Calculated properties

Formula; Symmetry; Method; Average volume per atom [Å³ per atom]
Ga3P2As; I-4m2; GFN1-xTB (tight binding); 23.0